Computed values

TiAl (titanium monoaluminide) in P4/mmm, #123, one Cl atom captured by the Ti monovacancy, Cl coordinated by 4 Ti and 4 Al, one Al displaced from its lattice site onto the Ti sublattice by PBEsol on rescaled r²SCAN geometries (remark: not checked against measurements; run without spin, though r2SCAN would give the crystal moments) -> binding energy of interstitial Cl to the vacancy (positive if they attract, without zero-point energy) 2.48 eV, binding energy of interstitial Cl to the vacancy (positive if they attract, with zero-point energy from r2SCAN) 2.50 eV